Simulation summary

Crystal, Space group, System, Method, Remark, γ_surf [J/m^2], measured
fluorite CdF₂, -, "(110)-oriented surface, 5.6 Å slab", DFT (PBE), -, 0.7, -
CdZnTe2, Cm, "(010) surface, 6.6 Å film", r2SCAN meta-GGA, -, 0.3, -
cubic Na₃S₄Sb, -, "(001)-oriented surface, 10.7 Å slab", DFT-LDA, doubtful: it includes the strain energy of another functional's geometry, 0.4, -
tetragonal ordered CdS₀.₅Se₀.₅, P4/mmm, "(110)-oriented surface, 5.5 Å slab", revPBE, doubtful: it includes the strain energy of another functional's geometry, 0.0, -
tetragonal MoTaW, I4mm, "(100)-oriented surface, 6.4 Å slab", DFT (PBEsol), -, 3.9, -
orthorhombic OsSe₂, Pnnm, "(010)-oriented surface, 11.9 Å slab", PW91, doubtful: it includes the strain energy of another functional's geometry, 1.1, -
cubic MgO, Fm-3m, "(001)-oriented surface, 4.3 Å slab", rigid-ion Morse (force field), -, 1.1, "surface energy = 1.2 J/m² (rock-salt, (001) face)"
hexagonal BaSi₂, P6/mmm, "(11-20)-oriented surface, 10.2 Å slab", DFT-LDA, -, 0.6, -
tetragonal NbP, I4₁md, "(110)-oriented surface, 7.1 Å slab", RPBE, doubtful: it includes the strain energy of another functional's geometry, 2.0, -
rhombohedral MgNi₄S₆, R-3, "(0001)-oriented surface, 5.3 Å slab", DFT (PBEsol), -, 1.0, -
orthorhombic Ag₂BaSe₄Sn, I222, "(001)-oriented surface, 8.6 Å slab", PET-OMat-S (machine-learned potential), -, 0.2, -
trigonal Te, P3121, "(0001) surface, 17.9 Å film", PBEsol+D3(BJ), doubtful: it includes the strain energy of another functional's geometry, 0.8, -
rhombohedral GeSSeSn, R3m, "(11-20)-oriented surface, 6.0 Å slab", r²SCAN+rVV10, doubtful: it includes the strain energy of another functional's geometry, 0.5, -
orthorhombic ordered PtGe₀.₅Si₀.₅, Pmma, "(100)-oriented surface, 5.0 Å slab", DFT (PBE), -, 0.6, -
tetragonal AsBaFe₂P, I4mm, "(100)-oriented surface, 3.8 Å slab", DFT (PBEsol), doubtful, 1.5, -
tetragonal AsCaFe₂P, I4mm, "(100)-oriented surface, 3.9 Å slab", DFT (PBEsol), -, 1.7, -